Within rev-vdW-DF2, CH3CCH* dissociation to CH2CCH* and H* on Mo/Si-terminated t-MoSi2(110) is found to have a C-H distance in the transition state (breaking bond) of 1.67 Å, a magnitude of the transition state's imaginary frequency (rigid slab) of 720 cm-1, a net Bader charge on the adsorbate in the transition state of -1.90 e and a zero-point correction to the forward barrier of -0.17 eV.